Computed values

Task: estimate the r²SCAN result for CaRu4Ge6 (space group I-42m).
Answer: colour CIELAB (L*) 72, colour CIELAB (a*) 1, colour CIELAB (b*) -2 and colour CIELAB (C*) 2

Task: estimate the r²SCAN result for Gd5Mg3 (space group P4/mmm).
Answer: colour CIELAB (L*) 79, colour CIELAB (a*) -1, colour CIELAB (b*) 4 and colour CIELAB (C*) 4

Task: estimate the r²SCAN result for Zr4SnS8 (space group R-3m).
Answer: colour CIELAB (L*) 61, colour CIELAB (a*) -4, colour CIELAB (b*) -10 and colour CIELAB (C*) 10

Task: estimate the r²SCAN result for Ba2InRhO6 (space group Fm-3m).
Answer: colour CIELAB (L*) 50, colour CIELAB (a*) 7, colour CIELAB (b*) 5 and colour CIELAB (C*) 9

Task: estimate the r²SCAN result for HfCo2SiB (space group I4mm).
Answer: colour CIELAB (L*) 76, colour CIELAB (a*) 1, colour CIELAB (b*) 6 and colour CIELAB (C*) 6

Task: estimate the r²SCAN result for Y2Pd2Pb (space group P4/mbm).
Answer: colour CIELAB (L*) 76, colour CIELAB (a*) 1, colour CIELAB (b*) -3 and colour CIELAB (C*) 3

Q: What does r²SCAN give for Co2MoAl (space group P4/mmm)?
A: The colour CIELAB (L*) is 78, the colour CIELAB (a*) is 2, the colour CIELAB (b*) is 0.00 and the colour CIELAB (C*) is 2.

Task: estimate the r²SCAN result for CrPt6Sn (space group P4/mmm).
Answer: colour CIELAB (L*) 81, colour CIELAB (a*) 3, colour CIELAB (b*) -3 and colour CIELAB (C*) 4

Task: estimate the r²SCAN result for Fe2Rh (space group Cmmm).
Answer: colour CIELAB (L*) 80, colour CIELAB (a*) -1, colour CIELAB (b*) 0.00 and colour CIELAB (C*) 1

Task: estimate the r²SCAN result for BaPd4Si2 (space group P4_2/mnm).
Answer: colour CIELAB (L*) 77, colour CIELAB (a*) 2, colour CIELAB (b*) 1 and colour CIELAB (C*) 2

Q: What does r²SCAN give for Pd3Au3Zn2 (space group P-62m)?
A: The colour CIELAB (L*) is 80, the colour CIELAB (a*) is 0.00, the colour CIELAB (b*) is 2 and the colour CIELAB (C*) is 2.

Task: estimate the r²SCAN result for Cu2Zn2Ga (space group C2/m).
Answer: colour CIELAB (L*) 89, colour CIELAB (a*) 0.00, colour CIELAB (b*) 2 and colour CIELAB (C*) 2

Task: estimate the r²SCAN result for Sc4Ni2Pt (space group R-3m).
Answer: colour CIELAB (L*) 72, colour CIELAB (a*) 1, colour CIELAB (b*) 3 and colour CIELAB (C*) 3

Task: estimate the r²SCAN result for Ag3Au2Sn (space group Fddd).
Answer: colour CIELAB (L*) 87, colour CIELAB (a*) 1, colour CIELAB (b*) 4 and colour CIELAB (C*) 4

Task: estimate the r²SCAN result for K3Li2AlF9 (space group P-3m1).
Answer: colour CIELAB (L*) 11, colour CIELAB (a*) 0.00, colour CIELAB (b*) -6 and colour CIELAB (C*) 6

Task: estimate the r2SCAN+rVV10 result for Te (space group Pnnm).
Answer: colour CIELAB (L*) 85, colour CIELAB (a*) 0.00, colour CIELAB (b*) -2 and colour CIELAB (C*) 2

Q: What does r²SCAN give for BaSrMg2 (space group P4/mmm)?
A: The colour CIELAB (L*) is 79, the colour CIELAB (a*) is -4, the colour CIELAB (b*) is 0.00 and the colour CIELAB (C*) is 4.

Task: estimate the r²SCAN result for ScZr2Mn (space group I4/mmm).
Answer: colour CIELAB (L*) 83, colour CIELAB (a*) -3, colour CIELAB (b*) 6 and colour CIELAB (C*) 6

Task: estimate the r2SCAN+rVV10 result for SrGaBi2 (space group P4/nmm).
Answer: colour CIELAB (L*) 79, colour CIELAB (a*) -1, colour CIELAB (b*) -3 and colour CIELAB (C*) 3

Q: What does r2SCAN+rVV10 give for CuGaTe2 (space group R3m)?
A: The colour CIELAB (L*) is 62, the colour CIELAB (a*) is -1, the colour CIELAB (b*) is -6 and the colour CIELAB (C*) is 6.

Q: What does r²SCAN give for Ca3Ni4B4N3 (space group I4/mmm)?
A: The colour CIELAB (L*) is 74, the colour CIELAB (a*) is -2, the colour CIELAB (b*) is 7 and the colour CIELAB (C*) is 7.

Task: estimate the r²SCAN result for SrLa2Au (space group P4mm).
Answer: colour CIELAB (L*) 83, colour CIELAB (a*) -1, colour CIELAB (b*) 5 and colour CIELAB (C*) 5

Task: estimate the r²SCAN result for BaIrAl3 (space group Imma).
Answer: colour CIELAB (L*) 75, colour CIELAB (a*) -1, colour CIELAB (b*) -2 and colour CIELAB (C*) 2

Task: estimate the r²SCAN result for Fe3Ir (space group Fm-3m).
Answer: colour CIELAB (L*) 80, colour CIELAB (a*) -2, colour CIELAB (b*) 8 and colour CIELAB (C*) 8